Simulation summary

Zn(C2H5)2Cl* dissociation into Zn(C2H5)Cl* and C2H5* on Ru(0001) by harmonic transition-state theory on RPBE//rev-vdW-DF2 (remark: a reactant or product has no intact minimum; further bonds break past the saddle) => log10 of the forward rate constant in s⁻¹ (200 °C) 13.0, log10 of the forward rate constant in s⁻¹ (300 °C) 13.1, log10 of the forward rate constant in s⁻¹ (400 °C) 13.1
surface reaction MoOCl4_ads → MoOCl3_ads + Cl_ads on Mo(110) with 10.7 × 10¹⁴ cm⁻² of preadsorbed Si, 1.12 nm² cell by harmonic transition-state theory on rev-vdW-DF2 (remark: this method missed its lab check on clean surfaces' barriers; the surface itself rearranges; an adsorbed state may be short-lived; it may split as it lands; a ligand has nearly left the adsorbed molecule; may be too fast, as any rise to the separated fragments isn't counted) => log10 of the forward rate constant in s⁻¹ (200 °C) 9.3, log10 of the forward rate constant in s⁻¹ (300 °C) 9.8, log10 of the forward rate constant in s⁻¹ (400 °C) 10.1